* tetragonal ScYN2 (P4/nmm): B1WC calculated smallest valence-to-conduction band gap at the same k-point 1.037 eV
* Zr3O (P6322): r²SCAN (remark: doubtful: the k-mesh, or the interpolation on it, may be too coarse) resistivity ρ at 300 K 120.8 uOhm cm
* cubic Rb2MgCdF6 (Fm-3m), (001)-plane biaxial strain: +1.5%: r²SCAN ε(0) 7.4
* GaAlNP (R3m), -0.5% biaxial strain in the (0001) plane: r²SCAN a-axis lattice constant 3.502 Å, lattice parameter c 17.39 Å, calculated density 3.822 g cm⁻³, ⟨dNN⟩ 2.030 Å, minimum distance from Ga to its nearest neighbors 2.108 Å, d_max from Ga to its first coordination shell 2.322 Å
* trigonal In4NPAs2 (P3m1), (10-10)-plane biaxial strain: -1.5%: PBEsol density of states within about 0.2 eV of the Fermi energy 0.091 states/eV per atom, E_strained − E_unstrained 3.535 meV/atom, average of the two in-plane principal stresses (tension taken as positive) -1.630 GPa
* ScAlIn (F-43m): MS-PBEl mean atomic volume 23.2 Å^3/atom
* rhombohedral Ta2RuAl3 (R-3m), using the Hf2RuAl3 cell parameters: r²SCAN ⟨dNN⟩ 2.741 Å, average nearest-neighbor distance at the 16-coordinate Ta site 3.089 Å
* tetragonal BaCaMg (I4mm): PBEsol ΘD (elastic) 185.4 K